Calculated properties

Calculations on the Mg_Zr–Ta_Zr complex in monoclinic zirconia with HSE06 yield a binding energy of the complex (isolated defects minus complex) for EF at midgap of 0.51 eV, a binding energy of the complex (isolated defects minus complex) for EF at the CBM of 0.11 eV and a binding energy of the complex (isolated defects minus complex) for neutral pair from neutral constituents of 3.21 eV. Calculations on a (1 1 1) slab of B2 VFe (terminated by a half layer of V over Fe) with r2SCAN yield a surface energy per unit area of 2.8 J/m². With r²SCAN with HSE06 band edges, we obtain for La on Sr's site in SrWO4 (space group P4/nbm) (remark: further charges may be stable) an unpaired electron count at charge +1 of 0.00 and an unpaired electron count at charge 0 of 1. With r²SCAN+rVV10 with HSE06 band edges, we obtain for V_P in Ba3In2P4 (space group C2/c, monoclinic) (8f site at (0.16, 0.09, 0.57), most favorable growth conditions for the defect) a formation energy (charge +3, Fermi level at VBM) of 0.33 eV, a formation energy (charge +2, Fermi level at VBM) of 0.35 eV, a formation energy (charge +1, Fermi level at VBM) of 0.40 eV, a formation energy (charge 0, Fermi level at VBM) of 1.34 eV and a formation energy (charge -1, Fermi level at VBM) of 2.39 eV. Calculations on O vacancy in Na14Cd2O9 (space group P-3) (site 1a at 0 0 0) with r²SCAN with HSE06 band edges (remark: further charges may be stable) yield a (2+/1+) thermodynamic transition level above the valence band edge of 1.50 eV, a (2+/1+) thermodynamic transition level below the conduction band edge of 1.39 eV, a (1+/0) thermodynamic transition level above the valence band edge of 2.50 eV and a (1+/0) thermodynamic transition level below the conduction band edge of 0.38 eV. Calculations on interstitial Y in RbYS2 (space group R-3m) (in the growth that favours it most) with r²SCAN+rVV10 with HSE06 band edges (remark: further charges may be stable) yield an E_form (EF at midgap) of 1.62 eV. With r2SCAN, we obtain for a (10-10) slab of rosiaite-type calcium metaantimonate (terminated by a half layer of CaO2 over Sb, from the bulk band edges) a CBM depth below vacuum of 3.9 eV. Calculations on a (1 1 0) slab of GaMoO4 (space group I41md, tetragonal) (terminated by a half layer of O over a half layer of O, GaMo, 2 O, 2 O and GaMo) with r²SCAN+U yield a magnetic moment within the atomic spheres of the uppermost Mo atoms of 0.46 Bohr magnetons.